DFT results

Calculations on a (001)-oriented film of CuSn₂Sr (film thickness ~9 Å) with HSE12s yield an E_vac − EF of 4.05 eV.
With r²SCAN, we obtain for the (100) surface of Ca2Ni2Zn (Immm) (8.2 Å film) an E_vac − EF of 3.05 eV.